Simulation summary

With HSE06 on r2SCAN geometries, we obtain for an In atom (bonded to 6 O; 3.98 Å from the defect) at an O vacancy (charge +2; the missing O was bonded to 1 In, 2 Ga and 1 Zn; nearest metals In at 2.2 Å, Zn at 2.4 Å, Ga at 2.5 Å, Ga at 2.8 Å and In at 3.1 Å) in a-InGaZnO4 cooled at a rate of 3 × 10¹² K/s (remark: such values missed their lab check, which had only other elements; a learned potential made the glass) a quadrupole coupling C_Q of ¹¹⁵In of -93 MHz.
Calculations on an In atom (bonded to 5 O; 3.42 Å from the defect) at an O vacancy (charge +2; the missing O was bonded to 3 In; nearest metals In at 2.2 Å, In at 2.6 Å, In at 2.7 Å, In at 3.4 Å and In at 3.7 Å) in amorphous In2O3 (a-In2O3) with r2SCAN (remark: such values missed their lab check, which had only other elements; a learned potential made the glass; includes a lasting rearrangement of the glass) yield a quadrupole coupling C_Q of ¹¹⁵In of -301 MHz and a field-gradient asymmetry η of 0.50.
With LAK on r2SCAN geometries, we obtain for an In atom (bonded to 5 O; 3.67 Å from the defect) at interstitial H (charge -1; as H on metal; nearest metals Zn at 1.5 Å, Ga at 2.1 Å, In at 2.6 Å, In at 3.2 Å and Ga at 3.5 Å) in amorphous 2:1:1 indium-gallium-zinc oxide (remark: such values missed their lab check, which had only other elements; a learned potential made the glass; usually not the lowest form at this charge; the sign means little, as η is near 1) a quadrupole coupling C_Q of ¹¹⁵In of 163 MHz.
Calculations on an In atom (bonded to 5 O; to 6 O without the defect; 2.60 Å from the defect) at an O vacancy holding one H (charge +1; as H on metal; the missing O was bonded to 4 In; nearest metals In at 2.0 Å, In at 2.3 Å, In at 2.6 Å, In at 2.6 Å and In at 3.5 Å) in amorphous 4:1:1 indium-gallium-zinc oxide with r2SCAN (remark: such values missed their lab check, which had only other elements; a learned potential made the glass) yield a quadrupole coupling C_Q of ¹¹⁵In of 289 MHz and a field-gradient asymmetry η of 0.48.
With LAK on r2SCAN geometries, we obtain for an In atom (bonded to 6 O at 2.10 to 2.42 Å) in In-Ga-O in the amorphous phase (In:Ga at. ratio 2:1) (sample 1, generated by quenching, no defect introduced) (remark: such values missed their lab check, which had only other elements; a learned potential made the glass) a quadrupole coupling C_Q of ¹¹⁵In of 218 MHz.
Calculations on an In atom (bonded to 5 O; 3.83 Å from the defect) at an O vacancy holding one H (charge +1; as H on metal; the missing O was bonded to 1 In, 1 Ga and 1 Zn; nearest metals Ga at 1.8 Å, In at 2.1 Å, Zn at 2.4 Å, In at 3.2 Å and Zn at 3.3 Å) in amorphous 4:2:3 indium-gallium-zinc oxide with HSE06 on r2SCAN geometries (remark: such values missed their lab check, which had only other elements; a learned potential made the glass) yield a quadrupole coupling C_Q of ¹¹⁵In of 224 MHz.
With r2SCAN with semicore states, we obtain for an In atom (bonded to 6 O at 2.06 to 2.31 Å) in amorphous 3:1:2 indium-gallium-zinc oxide (sample 6, generated by quenching, no defect introduced) (remark: such values missed their lab check, which had only other elements; a learned potential made the glass) a quadrupole coupling C_Q of ¹¹⁵In of -192 MHz.
Calculations on an In atom (bonded to 5 O; to 6 O without the defect; 3.45 Å from the defect) at an O vacancy (charge 0; the missing O was bonded to 1 In, 1 Ga and 1 Zn; nearest metals Zn at 1.5 Å, Ga at 1.7 Å, In at 2.7 Å, Zn at 3.2 Å and Zn at 3.4 Å) in amorphous In-Ga-Zn oxide (In:Ga:Zn = 5:1:6) with r2SCAN (remark: such values missed their lab check, which had only other elements; a learned potential made the glass; it may ionize in a larger cell; the sign means little, as η is near 1) yield a quadrupole coupling C_Q of ¹¹⁵In of 205 MHz and a field-gradient asymmetry η of 0.94.
With HSE06 on r2SCAN geometries, we obtain for an In atom (bonded to 5 O; 3.11 Å from the defect) at an O vacancy holding two H (charge 0; as two H on metals; the missing O was bonded to 2 In, 1 Ga and 1 Zn; nearest metals Ga at 2.2 Å, Zn at 2.2 Å, In at 2.2 Å, In at 2.3 Å and In at 3.6 Å) in amorphous In-Ga-Zn oxide (In:Ga:Zn = 10:1:1) (remark: such values missed their lab check, which had only other elements; a learned potential made the glass; the sign means little, as η is near 1) a quadrupole coupling C_Q of ¹¹⁵In of -180 MHz.
With r2SCAN, we obtain for an In atom (bonded to 5 O; 1.98 Å from the defect) at an O vacancy (charge +2; the missing O was bonded to 2 In and 2 Zn; nearest metals In at 2.0 Å, In at 2.2 Å, Zn at 2.7 Å, Zn at 3.2 Å and Zn at 3.7 Å) in amorphous In-Ga-Zn oxide (In:Ga:Zn = 1:3:2) (remark: such values missed their lab check, which had only other elements; a learned potential made the glass) a quadrupole coupling C_Q of ¹¹⁵In of -158 MHz and a field-gradient asymmetry η of 0.69.
Calculations on an In atom (bonded to 6 O; 3.58 Å from the defect) at an O vacancy (charge 0; the missing O was bonded to 2 In, 1 Ga and 1 Zn; nearest metals Ga at 1.7 Å, Zn at 1.7 Å, In at 2.5 Å, In at 3.0 Å and Ga at 3.5 Å) in amorphous 5:1:3 indium-gallium-zinc oxide with HSE06 on r2SCAN geometries (remark: such values missed their lab check, which had only other elements; a learned potential made the glass) yield a quadrupole coupling C_Q of ¹¹⁵In of -293 MHz.
With LAK on r2SCAN geometries, we obtain for an In atom (bonded to 5 O and 1 H; to 6 O without the defect; 1.93 Å from the defect) at interstitial H (charge -1; as H on metal; nearest metals Zn at 1.9 Å, In at 1.9 Å, In at 2.1 Å, In at 3.2 Å and In at 3.3 Å) in amorphous In-Ga-Zn oxide (In:Ga:Zn = 2:2:1) (remark: such values missed their lab check, which had only other elements; a learned potential made the glass; usually not the lowest form at this charge) a quadrupole coupling C_Q of ¹¹⁵In of -142 MHz.